TPSSh predicts that GaRbGeBrCl$_5$ [P1, triclinic] (remark: doubtful: it includes the strain energy of another functional's geometry) has a ΔH$_{mix}$ relative to RbGaGeBr$_6$ (P312) and RbGaGeCl$_6$ (P312) of -2.486 meV per atom.